Computed values

I4/mmm TiAl3(112) on F-43m BN(110) / r2SCAN+rVV10 with HSE06 band edges (remark: this method failed a lab check: a barrier's change between two metals on one substrate) / n-type Schottky barrier height: 2.82 eV / p-type Schottky barrier height: 2.98 eV